Computed values

## Ag2BeGeS4 (I-42m)
HSE06 results
net magnetization: 0.0 μB per atom

## Sr2La2CoFeO8 (Amm2)
r2SCAN results
net magnetization: 0.0 μB per atom

## BaCa2Si3O9 (P-1)
HSE06 results
net magnetization: 0.0 μB per atom

## ordered Rb3Hg0.125Cd0.875I5 (I-4m2)
HSEsol results
net magnetization: 0.0 μB per atom